First-principles data

Bi₄SO₃Te₂ (C222, no. 21) by HSE06 (remark: doubtful: it includes the strain energy of another functional's geometry) => Bi₂O₂Te–Bi₂S₂Te mixing energy (I4/mmm endmembers as reference) 97.75 meV/atom
Bi₂SOTe (I4̄m2, no. 119) by PBEsol => Bi₂O₂Te–Bi₂S₂Te mixing energy (I4/mmm endmembers as reference) 180.3 meV/atom